Computed values

1. an isolated pair of neutral Ti and Kr atoms, lowest electronic state found, relative to the separate atoms: scalar-relativistic r2SCAN (remark: not checked against measurements; r2SCAN's free Ti atom has a configuration that isn't the lowest in CCSD(T)) interaction energy (0.9 Å apart) 199.8 eV, interaction energy (1 Å apart) 130.3 eV, interaction energy (1.1 Å apart) 87.05 eV, interaction energy (1.2 Å apart) 59.55 eV, interaction energy (1.3 Å apart) 40.80 eV, interaction energy (1.4 Å apart) 28.24 eV
2. isolated Cr⁰–Fe⁰ atom pair, lowest electronic state found, spin-unrestricted: scalar-relativistic r2SCAN net number of unpaired spins (0.7 Å apart) 2, net number of unpaired spins (0.8 Å apart) 2, net number of unpaired spins (0.9 Å apart) 2, net number of unpaired spins (1 Å apart) 2, net number of unpaired spins (1.1 Å apart) 2, net number of unpaired spins (1.2 Å apart) 2
3. dissociation of adsorbed AlH(CH₃)Cl into adsorbed Al(CH₃)Cl and H on the Al/Ni-terminated NiAl(110) surface: harmonic transition-state theory on rev-vdW-DF2 (remark: this method missed its lab check on barriers) log10 of the forward rate constant in s⁻¹ (200 °C) 12.7, log10 of the forward rate constant in s⁻¹ (300 °C) 12.8, log10 of the forward rate constant in s⁻¹ (400 °C) 12.9, log10 of the backward rate constant in s⁻¹ (300 °C, per site at unit coverages) 11.6, log10 of the reaction probability per collision from the gas (300 °C) 0.0
4. Pb₂ZrTiO₆ (R3m), Ta in an interstitial position: r2SCAN with HSE06 band edges (remark: a lower state may be missing; the guest may have taken a host atom's site; spin-orbit coupling matters here, and is left out; less sure for a partly filled d or f shell; the host's gap is unsure) transition level above valence band (+4/+3) 2.99 eV, transition level below conduction band (+4/+3) 0.88 eV